compound, symmetry, case, functional, result
MoNi5, Cmmm, at 8 GPa, PET-OMAD-S (machine-learned potential), lowest optical phonon at the zone centre (negative if imaginary) 182.3 cm⁻¹
orthorhombic VWNbC3, Amm2, -, PET-MAD-S 1.6 (machine-learned potential), lowest optical phonon at the zone centre (negative if imaginary) 130.2 cm⁻¹
L10 PdCo, -, -, r2SCAN meta-GGA, lowest optical phonon at the zone centre (negative if imaginary) 160.1 cm⁻¹
Li3UO4, I4/mmm, -, DFT (PBEsol), lowest optical phonon at the zone centre (negative if imaginary) 172.3 cm⁻¹
monoclinic ZnGe2O5, C2/c, -, r2SCAN meta-GGA, lowest optical phonon at the zone centre (negative if imaginary) 55.25 cm⁻¹; mean electronic relative permittivity 3.589; long-wavelength refractive index (mean over directions) 1.894
monoclinic ZnHgCdMgTe4, Pm, -, HSE06 hybrid DFT, lowest optical phonon at the zone centre (negative if imaginary) 28.82 cm⁻¹
trigonal GaIn2N3, P-3m1, at 15 GPa, r2SCAN meta-GGA, lowest optical phonon at the zone centre (negative if imaginary) 126.1 cm⁻¹; mean lattice thermal conductivity at 300 K 13.16 W/(m K); lattice thermal conductivity across the c axis at 300 K 12.37 W/(m K); lattice thermal conductivity along the c axis at 300 K 14.72 W/(m K); mean lattice thermal conductivity at 300 K with a single isotope of each element 13.21 W/(m K)
monoclinic Pb4As2ClBr, P2/m, -, SevenNet-l3i5 (machine-learned potential), lowest optical phonon at the zone centre (negative if imaginary) 26.18 cm⁻¹
trigonal Ti3S2Te4, P3m1, at 2 GPa, rVV10, lowest optical phonon at the zone centre (negative if imaginary) 26.10 cm⁻¹
RuIn3, P42/mnm, -, r2SCAN meta-GGA, lowest optical phonon at the zone centre (negative if imaginary) 48.26 cm⁻¹
Sn3Si7, I-4m2, -, PET-OMAD-S (machine-learned potential), lowest optical phonon at the zone centre (negative if imaginary) 35.97 cm⁻¹
rhombohedral WLuN3, R3c, -, r2SCAN meta-GGA, lowest optical phonon at the zone centre (negative if imaginary) 112.3 cm⁻¹; mean electronic relative permittivity 10.68; long-wavelength refractive index (mean over directions) 3.268